Simulation summary

According to PBEsol, a substitutional copper impurity at the silicon site in ZnSiO<sub>3</sub> (zinc metasilicate) (Ibam, no. 72) (1 of 8 replaced) has a mean distance from the doped site to its 4 nearest neighbours of 1.800 Å and a change in volume per atom of -6.030 %.
According to HSE06, the (0 1 0) surface plane of Sr<sub>3</sub>Ir<sub>2</sub>Ga<sub>4</sub> (C2/m, no. 12) (6.7 Å thick film) has a work function of 3.2 eV.
At the r2SCAN+D3(BJ) level, a neutral missing hydrogen atom in TaSe<sub>2</sub>H (R3m, no. 160) (calculated in a cell of 28 atoms) shows a mean outward shift of the defect site's first shell of neighbours of 0.053 Å and a largest shift of a host atom of 0.053 Å.
According to r2SCAN, a slab cut parallel to the (001) plane of Fe<sub>4</sub>Zn<sub>3</sub> (film thickness ~10 Å, {100}-oriented with respect to the parent cubic axes) (remark: doubtful) has a work function of 4.1 eV.
At the rVV10 level, Sb substituting for Se (site 1 of 3) in In4Se3S (Imm2) (1 in 12) (remark: doubtful) shows a net spin moment of the cell of 0.145 μB and a largest spin moment on one atom of 0.037 μB.
At the HSE06 level, the (0001) surface plane of MnAu<sub>3</sub> (P6<sub>3</sub>/mmc, no. 194) (7.0 Å thick film) (remark: not the ground state; doubtful: it includes the strain energy of another functional's geometry) shows a surface energy of 0.8 J/m².
At the r2SCAN level, a neutral missing nitrogen atom in AgNO<sub>3</sub> (silver nitrate) (R-3c, no. 167) (calculated in a cell of 30 atoms) shows a net spin moment of the cell of 1 μB and a largest spin moment on one atom of 0.282 μB.
According to PBEsol, a substitutional niobium impurity at the titanium site in TiSi (titanium monosilicide) (Cmmm, no. 65) (1 of 16 replaced) has a density of states within about 0.4 eV of the Fermi level of 0.594 states/eV per atom.
According to r2SCAN, Hf substituting for Ti (16-fold site) in Ti4Ni2O (Fd-3m) (1 in 16) has a density of states within about 0.4 eV of the Fermi level of 0.731 states/eV per atom, a spin polarisation near the Fermi level of 21.01 %, a net spin moment of the cell of 11.42 μB and a largest spin moment on one atom of 0.521 μB.
At the mBEEF level, a neutral K-on-Na antisite in CsKNaP (P-3m1) (32-atom cell, from the pure elements) (remark: doubtful: it includes the strain energy of another functional's geometry) shows a formation energy of 0.5 eV.
According to r2SCAN, the (10-10) surface of MgZn5Se4Te2 (P31m) (18.5 Å film) has a surface energy of 0.3 J/m².
According to optB88-vdW+U, a neutral missing selenium atom (site 2 of 2) in AgSe<sub>2</sub>O<sub>5</sub> (P-1, no. 2) (calculated in a cell of 32 atoms) has a net spin moment of the cell of 0.045 μB and a largest spin moment on one atom of 0.310 μB.
At the SevenNet-l3i5 (machine-learned potential) level, ordered InAs<sub>0.4</sub>Sb<sub>0.6</sub> (Cm, no. 8) shows a bulk modulus of 41 GPa.
At the r2SCAN+rVV10 level, Y3Sc3RhPbSi (P-6) (remark: doubtful: the average over energy may be far from the value at the Fermi level itself, and can even change the other way) shows a density of states within about 0.4 eV of the Fermi level of 1.002 states/eV per atom.
According to r2SCAN, the (1 1 0) surface plane of Ta<sub>3</sub>W<sub>2</sub>Ru (P4/mmm, no. 123) (4.5 Å thick film) (remark: doubtful) has a density of states within about 0.2 eV of the Fermi level of 1.125 states/eV per atom.
At the vdW-DF level, Cs<sub>2</sub>GeSb<sub>2</sub> (C2/c, no. 15) shows a calculated widest gap near the Fermi level of 0.532 eV and a calculated gap between filled and empty levels of 0.532 eV.
At the SCAN+rVV10 level, a sheet of HfZrS4 (C2/c) (2 layers) shows an ionization energy of 6.7 eV.
According to PBEsol+DMFT, a substitutional scandium impurity at the lanthanum site in La<sub>2</sub>RhCo<sub>3</sub>As<sub>4</sub> (P-4m2, no. 115) (doped with 12.5% scandium) has a largest lasting moment of a d shell in the paramagnet of 0.613 μB and a largest instantaneous moment of a d shell of 1.514 μB.
According to PBEsol, Hg substituting for In in InGa2BAs4 (R3m) (1 in 4) has a density of states within about 0.4 eV of the Fermi level of 0.096 states/eV per atom.
At the LDA level, H<sub>8</sub>N<sub>2</sub>IBr (P4mm, no. 99) shows a bulk modulus of 19 GPa.
At the r2SCAN level, a neutral missing titanium atom (next to 3 C, 2 N and 1 O) in Ti<sub>8</sub>C<sub>4</sub>N<sub>3</sub>O (R-3m, no. 166) (calculated in a cell of 32 atoms) shows a mean outward shift of the defect site's first shell of neighbours of 0.080 Å and a largest shift of a host atom of 0.100 Å.
At the PBEsol level, YZnSn<sub>2</sub> (P4/nmm, no. 129) shows a density of states within about 0.2 eV of the Fermi level of 0.412 states/eV per atom.
According to HSE06, Co<sub>2</sub>Pt<sub>2</sub>NiAl<sub>5</sub> (Amm2, no. 38) has a volume of 13 Å³ per atom.
According to LAK, the (1 0 0) surface plane of AgBGeO<sub>4</sub> (I-4, no. 82) (4.9 Å thick film) has an ionization energy of 5.6 eV.